formula	space group	case	functional	remark	energy of substitution [eV]
scheelite-type KRuO4	-	Sr_K, 1 out of 4	DFT (r2SCAN)	doubtful	-3.30
Zr5Sb3Se	P63/mcm	N substituting for Se, 1 in 4	SOGGA	-	-0.93